optB88-vdW//r²SCAN+rVV10 gives the reaction [C5H7O2]* + Mo(C6H6)2 → [C5H7O2]Mo(C6H6)* + C6H6 at a full inhibitor layer of acetylacetone (enol) (bound by Hacac + NH2* → C5H7O2* + NH3; 3.4 per nm²), less one molecule per cell, on amorphous Si3N4 with 4.3×10¹⁴ cm⁻² NH2 and 4.3×10¹⁴ cm⁻² NH (simulation cell cross-section 1.16 nm²) (remark: not checked against measurements; a structure isn't fully relaxed; its edge-sharing tetrahedra may be unusually reactive; one patch of a glass that a learned potential made; the slab has a lower form) a net reaction energy with reactants and products at infinite separation of 0.13 eV.

rev-vdW-DF2//r²SCAN+rVV10 predicts that the reaction Y-O-H* + Hf(NMe2)4 → Y-O-Hf(NMe2)3* + HNMe2 (next cycle's ligand exchange; following O-H* + YCp3 → O-Y(C5H5)2* + CpH and then O-Y(C5H5)2* + H2O → O-Y(C5H5)(OH)* + CpH and then O-Y(C5H5)(OH)* + H2O → O-Y(OH)2* + CpH; the grafted Y is bonded to three O and one OH of the surface) on α-cristobalite SiO2(101) with 4.9 single Si-OH groups per nm² (periodic surface cell, 1.63 nm²) (remark: not checked against measurements; a surface group had already gained or lost an atom, unlike in the equation; other bonds change too; the reference surface relaxed to a lower form; the starting fragment isn't quite the equation's) has a net reaction energy including product desorption, from separated reactants to separated products of -2.72 eV.

RPBE//rev-vdW-DF2 predicts that RuO3* → RuO2* + O* on Ru(0001) precovered with 7.9 CO/nm² (cell cross-section 1.02 nm^2) (remark: this method puts whole depositions too far uphill) has a reaction energy relative to isolated adsorbed species, without coadsorbate interactions of -0.53 eV.

r²SCAN+rVV10//rev-vdW-DF2 predicts that the RuCl2(CO)3* → RuCl(CO)3* + Cl* step on ruthenium/silicon-terminated CsCl-type RuSi(110) (remark: this method puts whole depositions too far uphill) has a reaction energy relative to isolated adsorbed species, without coadsorbate interactions of -0.17 eV.

optB88-vdW//rev-vdW-DF2 predicts that the reaction Ta((CH3)3CN)(N(CH3)2)3* + H* → Ta((CH3)3CN)(N(CH3)2)2* + HN(CH3)2* on Al-terminated Al3Ta(110) (remark: this method puts whole depositions too far uphill) has a reaction energy relative to isolated adsorbed species, without coadsorbate interactions of -0.53 eV.

RPBE//r²SCAN+rVV10 gives the reaction Sn (adatom) + Si (top layer) → Sn (top layer) + Si (adatom) (an adatom's exchange into the top layer) on clean strained Si(001)-(2×1), ε∥ = −1.5% (periodic surface cell, 2.29 nm²) (remark: not checked against measurements; a bare dimer is flat rather than buckled in some state) a reaction energy, E(products) − E(reactants) of 0.28 eV.

r²SCAN+rVV10//rev-vdW-DF2 gives the reaction OCHNCHC(O)O* → CHNCHO* + CO2* on Cu(111) (remark: not checked against measurements) a reaction energy relative to isolated adsorbed species, without coadsorbate interactions of 0.79 eV.

optB88-vdW//rev-vdW-DF2 predicts that the dissociation of adsorbed AlCl into adsorbed Al and Cl on Mo(110) (remark: this method puts whole depositions too far uphill) has a reaction energy relative to isolated adsorbed species, without coadsorbate interactions of -0.31 eV.

HSE06-D3(BJ)//r²SCAN+rVV10 predicts that the reaction O-H* + WCl5 → O-WCl4* + HCl on amorphous Al2O3 with 7.2 OH per nm² (1.11 nm² cell) (remark: not checked against measurements; one patch of a glass that a learned potential made; the slab has a lower form) has a reaction energy before product desorption, relative to the separated reactants of -2.36 eV, a net reaction energy with reactants and products at infinite separation of -1.86 eV and a byproduct desorption energy, E_des of 0.50 eV.

r²SCAN+rVV10//rev-vdW-DF2 predicts that the reaction NiCl* + H* → Ni* + HCl* on Ni-terminated δ-Ni2Si(100) (axes b < a < c) (remark: this method puts whole depositions too far uphill) has a reaction energy relative to isolated adsorbed species, without coadsorbate interactions of 1.38 eV.

RPBE//rev-vdW-DF2 predicts that the reaction CHCO* → CH* + CO* on Pt(111) (remark: not checked against measurements) has a reaction energy relative to isolated adsorbed species, without coadsorbate interactions of -0.95 eV.

rev-vdW-DF2 predicts that CoCl2* → CoCl* + Cl* on Co/Si-terminated CoSi2(110) (remark: this method puts whole depositions too far uphill) has a reaction energy relative to isolated adsorbed species, without coadsorbate interactions of -0.86 eV.

optB88-vdW//rev-vdW-DF2 gives the reaction Ti(Cp)* → Ti(cyclo[CCHCHCHCH])* + H* on Al-terminated Al3Ti(110) (remark: this method puts whole depositions too far uphill) a reaction energy relative to isolated adsorbed species, without coadsorbate interactions of 0.63 eV.

rev-vdW-DF2 predicts that the reaction Ti(CH3)* + H* → Ti* + CH4* on Al-terminated γ-TiAl(110) (remark: this method puts whole depositions too far uphill) has a reaction energy relative to isolated adsorbed species, without coadsorbate interactions of 0.58 eV.

RPBE//rev-vdW-DF2 predicts that SiCl2* → SiCl* + Cl* on Rh(211) (remark: not checked against measurements) has a reaction energy relative to isolated adsorbed species, without coadsorbate interactions of -1.29 eV.

rev-vdW-DF2//r²SCAN+rVV10 gives the reaction HfCp2Cl2 → Hf(C5H5)2Cl* + Cl* (HfCp2Cl2 = dichlorobis(cyclopentadienyl)hafnium) at a full inhibitor layer of (dimethylamino)trimethylsilane (bound by SiMe3(NMe2) → SiC5H14N* + ½ H2; 2.0 per nm²), less one molecule per cell, on bare W(110) (1.48 nm² cell) (remark: not checked against measurements) a reaction energy before product desorption, relative to the separated reactants of -1.80 eV.

RPBE//rev-vdW-DF2 predicts that CH3C(CH2)(CH3)N* → CH3C(CH)(CH3)N* + H* on the Si-terminated (10-11) surface of hexagonal MoSi2 (remark: not checked against measurements) has a reaction energy relative to isolated adsorbed species, without coadsorbate interactions of -0.05 eV.

r²SCAN+rVV10 gives the reaction PH3(g) → PH2* + H* (dissociative adsorption) at the two atoms of the upper terrace's last dimer (bare Si and bare Si) on clean stepped Si(001)-2×1 with rebonded SB steps (periodic surface cell, 4.73 nm²) (remark: not checked against measurements; a bare dimer is flat rather than buckled in some state; a structure isn't fully relaxed; other bonds change too; the steps were kept buckled, though a level form with spins is lower in some methods) a reaction energy from separated reactants to product of -2.24 eV.

HSE06-D3(BJ)//r²SCAN+rVV10 with a CCSD(T) cluster correction predicts that the reaction Si2H5* + H* → SiH2* + SiH4(g) (elimination from an adsorbed fragment; the group's SiH3 leaves with the other site's H) at neighbouring atoms of two dimers in one row (Ge-Si2H5 and Ge-H) on otherwise hydrogen-terminated Si(001) 2x1 surface (periodic surface cell, 2.36 nm²) (remark: not checked against measurements) has a ΔE_rxn (separated products) of 1.08 eV, an energy change of reaction up to the adsorbed products of 0.79 eV and an E_des (product) of 0.29 eV.

rev-vdW-DF2 predicts that the reaction IrCl(CO)3* + Si* → Ir(CO)3* + SiCl* on Ir(111) (remark: this method puts whole depositions too far uphill) has a reaction energy relative to isolated adsorbed species, without coadsorbate interactions of -0.69 eV.

rev-vdW-DF2//r²SCAN+rVV10 gives the reaction O-H* + Hf(NMe2)4 → O-Hf(NMe2)3* + HNMe2 (Hf(NMe2)4 = tetrakis(dimethylamido)hafnium) at a full inhibitor layer of acetic acid (bound by AcOH + OH* → C2H3O2* + H2O; 3.4 per nm²), less one molecule per cell, on amorphous WO3 with 4.1 × 10¹⁴ OH/cm² (model of W native oxide) (simulation cell cross-section 1.46 nm²) (remark: not checked against measurements; may be too low, as electrons probably enter the slab's coarsely sampled conduction band; one patch of a glass that a learned potential made) a reaction energy before product desorption, relative to the separated reactants of -1.50 eV.

RPBE//rev-vdW-DF2 predicts that the reaction SiClF3* → SiClF2* + F* on Si-terminated C49-TiSi2(021) (axes a < c < b) (remark: not checked against measurements) has a reaction energy relative to isolated adsorbed species, without coadsorbate interactions of -0.10 eV.

RPBE//r²SCAN+rVV10 gives the ligand transfer F* + AlCl(CH3)2 → Cl* + AlF(CH3)2, which hands Cl to a top Hf atom (originally bonded to 5 F and 3 O; already with 1 Cl in place of as many F) on surface-fluorinated monoclinic HfO2(-111) (F coverage: 18.3 atoms/nm²) (1.31 nm^2 surface supercell) (remark: not checked against measurements; the ligand ends on another atom; the starting surface has a lower form; the surface is metastable, as it has a lower form) a reaction energy ΔE = E(separated products) − E(separated reactants) of 0.24 eV and a reaction energy of the product desorption step of -0.53 eV.

rev-vdW-DF2 predicts that loss of one Cl atom from adsorbed SiClN(CH3)2 to the surface, forming SiN(CH3)2* and Cl*, on Si-terminated NbSi2(10-12) (remark: not checked against measurements) has a reaction energy relative to isolated adsorbed species, without coadsorbate interactions of -0.29 eV.